First-principles data

Within HSEsol, AlK₃F₆ (#225) (biaxial ε_∥ = +1%, (001) plane) is found to have a calculated E_g^dir of 8.346 eV.
GeSe₂ (#122) (8 GPa) was studied in HSE06, where its calculated E_g^dir equals 1.972 eV and its harmonic mean of the directional hole effective masses equals 0.307 m_e. Measurements on GeSe2 (P21/c) at ambient pressure find a band gap of 2.5 eV (crystalline).